According to HSE, Cd4SSe2Te in Amm2 (remark: doubtful: it includes the strain energy of another functional's geometry) has a formation energy from the elements of -0.68 eV/atom. According to vdW-DF3-opt1, Zn on the Mg site in Mg2WRh3 in P4/mmm (1 out of 8) (remark: doubtful: it includes the strain energy of another functional's geometry) has a substitution energy E_sub of 0.02 eV. At the GGA-PBEsol level, Ta2Pd4Ag2Hg in Cm shows a crystallographic density D_x of 13.94 g/cc, a nearest-neighbor distance averaged over all atoms of 2.753 angstrom, a length of lattice vector a of 8.781 angstrom, a lattice parameter b of 3.916 angstrom, a unit-cell parameter c of 8.681 angstrom and a β angle of the conventional unit cell of 106.1 degrees. According to r²SCAN+SOC, the Zr2InN (11-20) surface in R-3m (4.9 Å thin film) has an E_vac − E_F of 3.50 eV. According to MS2, TlAsP2Se6 in P2_1 has a computed energy band gap of 1.81 eV. At the r²SCAN level, W4Mo3 in C2/m shows a length of lattice vector a of 18.15 angstrom, a lattice parameter b of 4.476 angstrom and a unit-cell parameter c of 2.736 angstrom. At the r²SCAN level, the TaCuGe (001) surface in Pnma (11.1 Å thin film) shows an E_surf of 2.04 J/m2. According to HSE, a (100)-cut slab of Mn2ZrGe2 (thickness: approx. 8 Å, indexing: ordered cell, substitution: Fe for outermost Mn) (remark: doubtful) has an E_vac − E_F of 4.42 eV. According to optB86b-vdW, Cd on the Al site (next to 6 Al and 8 Ni) in PtNi2CuAl4 in P4mm (1 out of 16) has a density of states within about 0.4 eV of the Fermi energy of 0.355 states/eV per atom. At the TASK level, the In2AlP3 (010) surface in Cm (18.3 Å thin film) shows an ionisation energy of 5.64 eV. According to optB86b-vdW, Mn2Pd3Au6 in C2/m has a magnetization M of 0.77 Bohr magnetons per atom. At the HSEsol level, neutral interstitial B in NbPt3 in I4/mmm (simulation box of 36 atoms) shows a density of states within about 0.4 eV of the Fermi energy of 0.395 states/eV per atom.